First-principles data

Compound  Space group  Case  Theory  Remark  Result
interstitial hydrogen near the interface between SiO2 and Si(111)  -  3.4 Å into the amorphous SiO2 from interface 1, bonded to 1 O at charge +1, bonded to 1 Si at charge -1, Fermi level at the VBM of Si, against H2 molecules  HSE  one site in one model; its rebonding leaves an atom further out short of a bond; the H stays a proton, with its electrons on the stack's own atoms; not checked against measurements  formation energy, charge state 0 2.06 eV
F/Si(100)-(2×1) with F-Si-Si-F dimers  -  etch step Br2(g) → Br (on a further Si) + Br (on a further Si), with the surface's Si-Si parted (the first reaction of Br2 near the Si-Si back bond of (*Si)SiF3; once the site has reacted with 2 F2), 1.18 nm² cell  r2SCAN+rVV10  -  scissile Br–Br bond length in the transition-state geometry 2.35 Å
the transition state of the gas-phase ligand exchange Al(CH3CH(CH3)O)(CH3)2 + SiCl(CH3)3 → Al(CH3)2Cl + Si(CH3)3(OCH(CH3)2)  -  singlet path  ωB97X-D3(BJ)  -  r(Al–O) for the bond being broken 1.80 Å; breaking-bond Al-O MBO 0.71; r(Si–Cl) for the bond being broken 2.28 Å; breaking-bond Si-Cl MBO 0.70; r(Al–Cl) for the bond being formed 2.30 Å; Mayer bond order of the forming Al-Cl bond 0.56
the reaction CCH2CHCCCHCHC* → CH2CHCCCHCHC* + C* on Ir(100)  -  -  RPBE//rev-vdW-DF2  not checked against measurements  energy change of the surface reaction, each species adsorbed on its own -0.29 eV
Te(NiPr2)⁻ + Cl dissociation channel of electron attachment to an isolated TeCl(NiPr2) molecule  -  -  PBE0-D3(BJ)//ωB97X-D3(BJ)  not checked against measurements  thermodynamic threshold (T = 0 K) 1.31 eV
a shorted capacitor of wurtzite AlN (0001) between Pt(111) electrodes  -  8 cation planes thick, fcc Pt strained to fit the film, abrupt single-domain model, with 1 N added for each outermost cation at its top interface, polarized toward the top interface, at the interface that the polarization points away from  r2SCAN+rVV10  not checked against measurements; an electrode reconstructed  height of the first electrode layer above the film's outermost cations 2.62 Å; electrode rumpling (first atomic layer) 0.34 Å; areal charge density σ of the nearer electrode half from Bader analysis 1.06 e/nm²; mean Bader charge q_Bader of the film's outermost N -1.95 e; Δz_max of the film's N beyond its outermost cations 0.51 Å
aqueous hydrolysis of the Si-O bond of Si(OH)2-O in the ring Si(OH)2O(SiH2O)2 (a cluster model of strained SiO2), assisted by NH3  -  3 further explicit waters, etchant at 1 mol/L, associative path  LC-ωPBE-D3(BJ)/SMD//B3LYP-D4  this method missed its lab check  G(reactant complex) − G(separated reactants) at 25 °C 19.0 kJ/mol; Gibbs free energy difference ΔG at 25 °C of transition state 1 (Si-O formation accompanied by H transfer) with respect to the sum of the isolated reactants 49.7 kJ/mol; ΔG of the adduct intermediate with respect to the separate reactants at 25 °C 29.6 kJ/mol; ΔG of TS2 vs. separated reactants (Si–O cleavage, 25 °C) 50.3 kJ/mol; ΔG(separated reactants → product complex) at 25 °C 7.6 kJ/mol
Y–O bond cleavage in the yttrium silicate cluster model Y(OH)2(H2O)–OSi(OH)3 by HF with H3O⁺ in aqueous solution  -  3 further explicit waters, etchant at 1 mol/L, its parts already together, an alternative to the lowest path found, a path on which the metal first binds the new group  ωB97M-V/SMD//B3LYP-D4  this method missed its lab check; the metal has fewer neighbors than in many solids, so may react far more easily than its film; the metal may hold too few waters; ωB97M-V's barriers on metals are below measured ones; forms with a further bridge, which can be much lower, were left out  overall free-energy barrier ΔG‡ (25 °C, largest climb from the reactants or any earlier minimum) 47.9 kJ/mol
a-InGaZnO (In:Ga:Zn = 1:3:6)  -  O atom (neighbours Zn at 1.96 Å (which has 4 O), Zn at 1.97 Å (4 O), Ga at 2.01 Å (5 O), In at 2.13 Å (5 O)), defect-free, quenched sample 5, 1 eV broadening, energy scale calibrated to ZnO's measured peak  r2SCAN with a full core hole  not checked against measurements; a learned potential made the glass  O K-edge absorption cross section at the 1st of 5 peaks 1.11 Mb; X-ray absorption cross-section σ at the 2nd of 5 O K-edge peaks 0.69 Mb; O K-edge absorption cross section at the 3rd of 5 peaks 0.71 Mb; O K-edge XAS peak cross-section (peak 4 of 5) 0.62 Mb; O K-edge XAS peak cross-section (peak 5 of 5) 0.41 Mb
ordered AlSb0.5As0.5  P-4m2  Nb(Al) defect, an ordered alloy  r2SCAN+rVV10  -  distance between Nb and its nearest neighbor As in the +1 charge state 2.54 Å; off-centre displacement of the Nb atom at charge +1 0.22 Å; distance between Nb and its nearest neighbor As in the 0 charge state 2.59 Å; off-centre displacement of the Nb atom at charge 0 0.13 Å
zircon (ZrSiO4)  -  La(Zr)–La(Zr) center, charge +2, spin 2, about C2 symmetry, nucleus: O with 1 Si at 1.67 Å and 2 Zr at 2.24 to 2.32 Å, 5.67 Å from the atom with the most spin, mean of 2 alike  HSE  the defect's images may have set the spin's place  ¹⁷O hyperfine coupling (A_xx + A_yy + A_zz)/3 -14.6 MHz; ¹⁷O anisotropic HFCC A_aniso (A∥ = A_iso + 2A_aniso) -16.7 MHz; eQV_zz/h at the ¹⁷O nucleus -5.33 MHz; quadrupolar asymmetry parameter η_Q 0.86; spin density integrated over the atom's Voronoi cell 0.407 electrons; s-orbital spin population in the atom's PAW sphere 0.010 electrons
Ga vacancy near the interface between Al2O3 and Ga-terminated GaAs(001)  -  0.1 Å into the GaAs from interface 1, the upper cation-terminated (001) face of GaAs against Al2O3, at a site bonded to 2 As + 3 O  HSE  one site in one model  net magnetic moment (spin only) in charge state -2 1 Bohr magnetons; shortest O-O distance across the vacancy in charge state -2 2.97 Å; maximum Hirshfeld spin moment on a single atom (As), charge state -2 0.32 Bohr magnetons
single Al atom adsorbed at the B step edge (triangular microfacet) of Au(111)  -  -  r2SCAN+rVV10  this method missed its lab check on metal adatoms; one such structure, met by chance  ΔE_ads relative to the free atom, after incorporation into or rearrangement of the surface -4.599 eV
surface reaction (CH3)3CNH2_ads → (CH3)3CNH_ads + H_ads on Mo(110) with 2.9 × 10¹⁴ cm⁻² of preadsorbed (CH3)3CN  -  1.75 nm² cell  harmonic transition-state theory on RPBE//rev-vdW-DF2  may be too fast, as any rise to the separated fragments isn't counted; the reactant is unbound in this method, so this means little  log10 k_fwd (s⁻¹) at 200 °C 3.9; log10 k_fwd (s⁻¹) at 300 °C 5.5; log10 k_fwd (s⁻¹) at 400 °C 6.6
aqueous [Sn(C3H3O4)(H2O)3]⁺  -  distorted seesaw, singlet, ligand bound by 1 carboxyl O, protonated at carboxyl O; ligand, in any protonation state: malonate  B3LYP-D4/C-PCM with no outer waters  -  length of the bond between Sn and the carboxyl O of the ligand 2.276 Å; shortest Sn–O(aqua) bond length 2.280 Å; longest Sn–O(H2O) bond 2.572 Å
bare Rh(111) surface  -  band of the up-and-down vibration of H bonded to three Rh (one mode per cell) at the reacting site before the step Br* + H* → HBr (earlier: HBr dissociates at a bond to H), 1.0 nm² cell  r2SCAN+rVV10  such values missed their lab check in r2SCAN+rVV10  harm. freq. 1129 cm^-1; harmonic wavenumber with deuterium substituted for hydrogen 799 cm^-1